| formula | symmetry | system | theory | remark | result | experiment |
|---|---|---|---|---|---|---|
| IrN3Sr3 | P6_3/m, #176 | - | LDA | - | density of states N(E) averaged over approximately E_F ± 0.4 eV 0.630 states/eV per atom | - |
| ScAu2Zn | Fm-3m | Nb substituting for Sc, 25% Nb | r²SCAN | - | density of states N(E) averaged over approximately E_F ± 0.4 eV 0.455 states/eV per atom | - |
| As2Ba3BiNa3 | - | (10-10) slab, about 7 Å thick (on the ordered crystal's own axes), with Sr for the outermost Ba | PBEsol | - | electron affinity 2.56 eV | - |
| MgSe2Te2Zn3 | Cmm2, #35 | - | rev-vdW-DF2 | doubtful: it includes the strain energy of another functional's geometry | formation energy per atom -0.64 eV per atom | - |
| AuCaGa2Zn | Imm2, #44 | - | PBEsol | - | density of states N(E) averaged over approximately E_F ± 0.4 eV 0.377 states/eV per atom | - |
| FeMnSi2Y | I-4m2, #119 | (100) face, 5.8 Å film | r²SCAN | doubtful | work function φ 4.06 eV | - |
| AlAsB2P2 | C2, #5 | nitrogen on the phosphorus site (next to 2 Al and 2 B), 1 in 12 | PET-OMat-S (machine-learned potential) | - | substitution energy E_sub 0.23 eV | - |
| Hf3PTe3 | P2_1/m, #11 | neutral interstitial tellurium, 28-atom cell, from the pure elements | r²SCAN+SOC | doubtful: it includes the strain energy of another functional's geometry | formation enthalpy 3.52 eV | - |
| AlCrSe3 | Cmc2_1, #36 | neutral interstitial chromium, 30-atom cell | HISS | doubtful | calculated largest energy gap near the Fermi level 0.610 eV | - |
| Mo4Ta2W3 | P-3m1, #164 | vanadium on the molybdenum site (next to 1 Mo, 3 Ta and 4 W), 1 in 16 | PBEsol | - | cell parameter a 4.460 Å; cell length c 8.255 Å; doped-site bond distance d_avg, averaged over the 8 nearest neighbours 2.720 Å; volumetric strain based on volume per atom -0.367 % | - |
| ZrNiPt7 | Fmm2 | - | N12 | - | net spin moment 0.06 μB per atom | - |
| In4Pd3Pt | R-3m, #166 | neutral palladium antisite on the indium site (next to 7 Pd and 1 Pt), 32-atom cell, from the pure elements | r²SCAN+SOC | doubtful: it includes the strain energy of another functional's geometry | formation enthalpy 0.24 eV | - |
| zircon-type CrEuO4 | - | (110) face, 5.2 Å film | HISS | - | electron affinity 4.98 eV | - |
| titanium dibromide | - | vanadium on the titanium site in a sheet, 25% V | PBEsol | doubtful: the cell's symmetry or starting geometry may have kept it from a lower structure | vertical height h between the lowest and highest atoms 3.680 Å; doped-site bond distance d_avg, averaged over the 8 nearest neighbours 2.759 Å; ΔA_atom/A_atom 3.882 % | - |
| Cu2Pt3 | P4/m, #83 | - | PBEsol | - | calculated bandgap energy 0.00 eV | - |
| Ba4Ca5Se3Te6 | C2 | - | PET-MAD-S 1.6 (machine-learned potential) | - | V/N 35.1 Å3/atom | - |
| Mn3NPt | P-4m2, #115 | neutral platinum antisite on the manganese site (site 2 of 2), 40-atom cell, from the pure elements | PBEsol | - | formation enthalpy 1.26 eV | - |
| Bi7Hf4Sb | I-42m, #121 | - | PET-MAD-S 1.6 (machine-learned potential) | - | compression modulus 83 GPa | - |
| AuMg4PdPt2 | R-3m, #166 | (10-10) face, 3.9 Å film | r²SCAN | - | specific surface energy 1.34 J m-2 | - |
| Hf2AsP | P63/mmc | (11-20) surface, 3.7 Å film | PET-MAD-S 1.6 (machine-learned potential) | - | specific surface energy 1.58 J m-2 | - |
| IrCo2Ga | F-43m | Mn substituting for Co (next to 4 Co and 4 Ir), 25% Mn | HISS | - | density of states N(E) averaged over approximately E_F ± 0.4 eV 0.254 states/eV per atom; spin polarization near E_F -10.10 %; net spin magnetic moment per cell 9.097 μ_B; maximum spin magnetic moment on a single atom 3.946 μ_B | - |
| tetragonal BaTiO3 | P4mm | Zr substituting for Ti, 1 in 8 | PBEsol | - | calculated largest energy gap near the Fermi level 1.939 eV; calculated energy gap between occupied and unoccupied states 1.939 eV | undoped BaTiO3 (P4mm): band gap 3.25 eV |
| GaInTe3 | P2_1/c, #14 | - | HSE06 | - | V/N 35.0 Å3/atom | - |
| C3GaHf4 | P6_3/mmc, #194 | silicon on the carbon site (site 2 of 2), 1 in 18 | PBEsol | - | substitution energy E_sub 2.87 eV | - |
| Ga2S2Te | I4_1md, #109 | niobium on the gallium site, 1 in 16 | HSE06 | - | calculated largest energy gap near the Fermi level 1.721 eV; calculated energy gap between occupied and unoccupied states 1.721 eV; net spin magnetic moment per cell 2 μ_B; maximum spin magnetic moment on a single atom 1.279 μ_B | - |
| NO2TiY | I2_12_12_1, #24 | - | HSE06 | - | calculated largest energy gap near the Fermi level 2.486 eV; calculated energy gap between occupied and unoccupied states 2.486 eV | - |
| FO3SeY | P2_1/c, #14 | (001) face, 3.5 Å film | HSE06 | - | E_vac − E_VBM 8.37 eV | - |
| Pt2W | Cmcm, #63 | - | r²SCAN | - | formation energy per atom -0.34 eV per atom | - |
| MgMnCu2S4 | I-42m | (100) surface, 5.3 Å film | LDA | - | density of states N(E) averaged over approximately E_F ± 0.2 eV 0.288 states/eV per atom; spin polarization near E_F 99.99 %; maximum spin magnetic moment on a single atom 3.112 μ_B | - |
| BaPtTeO6 | P312 | (11-20) surface, 5.3 Å film | r²SCAN+rVV10 | doubtful: the cells may differ in a second way, such as a distortion that only some of them made, so their differences needn't come from the stated change | specific surface energy 1.40 J m-2 | - |
| CdCsPbRb | Ama2, #40 | - | PBEsol | - | electron effective mass 0.15 m₀ | - |
| Hf4S | P2/c | (001) surface, 8.6 Å film | PBEsol | - | work function φ 3.32 eV | - |